orthorhombic Fe2 Ga1 N3 (Imm2) ((100)-plane biaxial strain: +1.2%) was studied in r2SCAN, where its density of states within about 0.2 eV of the Fermi energy equals 0.498 states/eV per atom.
rhombohedral Ge1 O6 Sn1 Zn2 (R3) was studied in MACE-MPA-0 (machine-learned potential), where its lowest zone-center optical phonon frequency (negative if imaginary) equals 108.0 1/cm.
orthorhombic BaSrTi$_{2}$O$_{6}$ (BST50) (Pmm2) was studied in rigid-ion Morse (force field) (remark: doubtful), where its relative energy vs. Imm2 ordering equals -3.007 meV/atom.
Within r2SCAN, monoclinic AgCrO$_{2}$ (silver chromite) (C2/m) is found to have a computed band gap E$_{g}$ of 1.8 eV. In the lab, AgCrO2 (R-3m) shows a band gap of 1.68 eV.